Calculated properties

* neutral 180° domain wall in monolayer NbOCl$_{2}$ of the NbOI$_{2}$ type, at +4% strain along the metal-oxygen chain axis with the other axis held, started between two pairs of chains, two walls per 4 cells: DFT-PBEsol (remark: not checked against measurements; the wall may be at a saddle, and functionals differ widely) wall line energy γ$_{DW}$ (negative values indicate a preference for stripes) 0.92 meV/Å, wall width from the steepest gradient between rows 3.7 Å, polar displacement ratio u$_{max}$/u$_{0}$ (peak between walls over uniform layer) 1
* monolayer of SnS-type SnGeS$_{2}$ with Ge and S in the top sublayer and Sn and S in the bottom sublayer, containing an uncharged 180° domain wall, started on a row with an upper metal, two walls per 6 cells: DFT (LDA) (remark: not checked against measurements; the wall may be at a saddle, and functionals differ widely) wall line energy γ$_{DW}$ (negative values indicate a preference for stripes) 41.16 meV/Å, polar displacement ratio u$_{max}$/u$_{0}$ (peak between walls over uniform layer) 0.95
* neutral 180° domain wall in monolayer TiOBr$_{2}$ of the NbOI$_{2}$ type, started between two chains, two walls per 2 cells: r²SCAN+rVV10 (remark: not checked against measurements; the wall may be at a saddle, and functionals differ widely) wall line energy γ$_{DW}$ (negative values indicate a preference for stripes) 0.09 meV/Å, polar displacement ratio u$_{max}$/u$_{0}$ (peak between walls over uniform layer) 1